DFT results

crystal  symmetry  case  method  result
ZrRuSi2  Pmc21  (010) surface, 7.1 Å film  GGA-PBEsol  E_vac − EF 3.02 eV
Heusler FeCo2Si  -  neutral Fe_Si defect, 32-atom supercell, referenced to the pure elements  PET-OMat-S (machine-learned potential)  energy of formation 1.17 eV